Calculated properties

- CdBe₄Te₅ in I-4m2: r²SCAN ΔE_f -0.4 eV/atom